Computed values

bcc Mo Σ19 (116)[1-10] symmetric tilt grain boundary containing Au, area per solute atom of 0.61 nm² by r2SCAN (remark: this method missed its lab check) → E_seg,min (from a bulk Mo substitutional site, negative if bound) -1.36 eV